Calculated properties

Q: What does transition-state theory on r²SCAN+rVV10 give for one Se atom on suspended graphene containing a double vacancy with its 4 rim C atoms replaced by O (remark: not checked against measurements; bonds of the sheet break open; the atom probably desorbs more easily than it passes; rough, by a factor of ten or more; no tunnelling)?
A: The log10 of the rate of crossing the barrier through the sheet in s⁻¹ (from where it lands, 25 °C) is -24.1, the log10 of the prefactor for crossing the barrier through the sheet in s⁻¹ (from where it lands, 25 °C) is 11.9, the log10 of the rate of crossing the barrier through the sheet in s⁻¹ (from where it lands, 400 °C) is -4.0 and the log10 of the prefactor for crossing the barrier through the sheet in s⁻¹ (from where it lands, 400 °C) is 12.0.

Task: estimate the transition-state theory on rev-vdW-DF2 on r²SCAN+rVV10 geometries result for one H2 molecule on free-standing graphene with a ten-atom hole (two fused rings) whose 8 rim atoms each carry one H (remark: not checked against measurements; rough, by a factor of ten or more; no tunnelling).
Answer: log10 of the rate of crossing the barrier through the sheet in s⁻¹ (per opening, from the gas at 1 bar, 25 °C) 6.3 and log10 of the rate of crossing the barrier through the sheet in s⁻¹ (per opening, from the gas at 1 bar, 400 °C) 7.2

Q: What does transition-state theory on r²SCAN+rVV10 give for a single bromine atom on a suspended graphene membrane with one six-membered ring removed and the 6 pore-rim atoms replaced by nitrogen (remark: not checked against measurements; rough, by a factor of ten or more; no tunnelling)?
A: The log10 of the rate of crossing the barrier through the sheet in s⁻¹ (from where it lands, 25 °C) is 2.6 and the log10 of the rate of crossing the barrier through the sheet in s⁻¹ (from where it lands, 400 °C) is 7.8.